triclinic LiSn₂Cl₅ (No. 1) ((001) plane strained biaxially by +1%) was studied in PBEsol (remark: doubtful), where its electron effective mass equals 0.69 electron masses.
tetragonal Ta₃Pb (No. 121) ((110) plane strained biaxially by -4.5%) was studied in r2SCAN, where its density of states within about 0.4 eV of the Fermi level equals 0.649 states/eV per atom, its energy relative to the unstrained cell equals 52.63 meV/atom and its mean in-plane stress, positive in tension equals -6.657 GPa.
tetragonal Y₄Au₃Zn (No. 123) was studied in LDA (VWN), where its density of states within about 0.2 eV of the Fermi level equals 0.676 states/eV per atom.
Within PBEsol, rhombohedral W₃Ti₂Si₂C₇ (No. 160) is found to have a volume of 12.1 Å³ per atom.